Q: What does Meep, on r²SCAN with the gap of HSE06 give for trigonal MgHf2CoNi2Sb3 in P3m1, No. 156 (gap: HSE06, wavelength: 365, period: 100, width: 30, height: 200)?
A: The wire-grid polarizer transmittance at 365 nm is 50 %.

Task: estimate the Meep, on r²SCAN result for hexagonal TiMo3N4 in P-6m2, No. 187.
Answer: wire-grid polarizer transmittance at 365 nm 58 %

Task: estimate the Meep, on r²SCAN with the gap of HSE06 result for Rh3Ir5Sb8Se6S2 in R3.
Answer: wire-grid polarizer transmittance at 365 nm 58 %

Q: What does an index that was given by hand give for TaMoN in P4/nmm (gap: HSE06, wavelength: 365, period: 100, width: 30, height: 150) (remark: with an index that was given by hand)?
A: The wire-grid polarizer transmittance at 365 nm is 58 %, the optical constant n of the film at a wavelength of 365 nm is 4.01 and the Im(ñ) of the film at 365 nm is 2.44.

Task: estimate the Meep, on r²SCAN with the gap of HSE06 result for cubic ordered Hf0.75Ti0.25NiGe in P-43m, No. 215.
Answer: wire-grid polarizer transmittance at 365 nm 58 %

Q: What does an index that was given by hand give for tetragonal YTaIr2Sb2 in I-42d, No. 122 (gap: HSE06, wavelength: 365, period: 100, width: 30, height: 150) (remark: with an index that was given by hand)?
A: The wire-grid polarizer transmittance at 365 nm is 58 %, the optical constant n of the film at a wavelength of 365 nm is 4.02 and the Im(ñ) of the film at 365 nm is 2.49.

Q: What does Meep, on r²SCAN with the gap of HSE06 give for Bi3Ir8Sb5Se6S2 in R3?
A: The wire-grid polarizer transmittance at 365 nm is 58 %.

Q: What does Meep, on r²SCAN with the gap of HSE06 give for orthorhombic ScHf2Ir2PtSnBiTe in Imm2, No. 44?
A: The wire-grid polarizer transmittance at 365 nm is 58 %.

Q: What does Meep, on r²SCAN with the gap of HSE06 give for Sr3Mg2CdZn3Sb6 in P31m?
A: The wire-grid polarizer transmittance at 365 nm is 58 %.